Calculated properties

Nb3Au intermetallic in #223, niobium-site platinum, 1 in 24 by r2SCAN+SOC (remark: doubtful: it includes the strain energy of another functional's geometry) → ΔE_sub -0.89 eV
In8Al intermetallic in #139, (100)-oriented surface, 5.1 Å film by HISS (remark: doubtful: it includes the strain energy of another functional's geometry) → E_surf 0.49 J/m^2